{"compound": "Sr2AgGa", "space_group": "P2_1/m, #11", "system": "Na_Sr defect (next to 4 Ag and 3 Ga), 1-in-16 replacement", "method": "optB88-vdW", "density of states N(E) averaged over approximately EF ± 0.4 eV [states/eV per atom]": 0.708}
{"compound": "ScIrGa", "space_group": "Pnma, #62", "method": "OFR2", "remark": "doubtful: it includes the strain energy of another functional's geometry", "enthalpy of formation [eV per atom]": -0.9}